First-principles data

[ωB97X-D3(BJ)] protonolysis reaction NbI5 + (CH3)2NNH2 → Nb(CH3N(CH3)NH)I4 + HI in the gas phase: distance between the Nb and I atoms of the reacting bond in the first reactant = 2.60 Å, Mayer bond order in reactant 1 of the Nb–I bond involved in the reaction = 1.27, first reactant's Hirshfeld charge on niobium = 0.46 e, length of the hydrogen–nitrogen bond that reacts in the second reactant = 1.01 Å, BO_Mayer(H–N) of the reacting bond in reactant 2 = 0.99